Within HSE06, an As vacancy near the HfO2/In-terminated InAs(001) interface (5.0 Å into the InAs from interface 1, the upper cation-terminated (001) face of InAs against HfO2, at a site bonded to 4 In) (remark: one site in one model; one charge is only metastable; the defect moves or rebonds away from this site; not converged with the cell's size; this method missed its lab check) is found to have a trap energy E_T − E_V for the -1/-3 transition, with respect to the InAs valence band of 1.09 eV, an E_C − E_t (-1/-3, InAs) of -0.84 eV, a -1/-3 trap level above the valence band edge of amorphous HfO2 of 3.61 eV, a conduction band minimum of amorphous HfO2 minus the (-1/-3) charge transition level of 1.94 eV, a trap energy E_T − E_V for the -2/-3 transition, with respect to the InAs valence band of 1.07 eV and an E_C − E_t (-2/-3, InAs) of -0.83 eV.

Within TASK, an In dangling bond (backed by two As and two O) with Si in place of the In near the interface of Al2O3 on In-terminated InAs(001) (1.0 Å into the InAs from interface 1, the upper cation-terminated (001) face of InAs against Al2O3) (remark: one site in one model; one charge is only metastable; the defect moves or rebonds away from this site; the same calculation in HSE06 missed its lab check) is found to have a trap energy E_T − E_V for the +2/0 transition, with respect to the InAs valence band of 0.87 eV and a trap energy E_T − E_V for the +1/0 transition, with respect to the InAs valence band of 0.58 eV.